Simulation summary

In₂O₃ in the amorphous phase, In atom (bonded to 5 O; 3.65 Å from the defect) at an O vacancy holding one H (charge +1; as H on metal; the missing O was bonded to 3 In; nearest metals In at 2.3 Å, In at 2.7 Å, In at 2.8 Å, In at 2.8 Å and In at 3.6 Å) by DFT (r2SCAN) (remark: such values missed their lab check, which had only other elements; a learned potential made the glass) → ¹¹⁵In nuclear quadrupole coupling constant (C_Q) 184 MHz, asymmetry parameter η of the electric field gradient tensor 0.81
InGaZnO₄ in the amorphous phase, In atom (bonded to 6 O; 2.63 Å from the defect) at interstitial H (charge +1; as a hydroxyl; nearest metals Zn at 2.5 Å, Zn at 2.5 Å, In at 2.6 Å, In at 2.8 Å and In at 3.1 Å) by HSE06 on r2SCAN geometries (remark: such values missed their lab check, which had only other elements; a learned potential made the glass; includes a lasting rearrangement of the glass) → ¹¹⁵In nuclear quadrupole coupling constant (C_Q) 281 MHz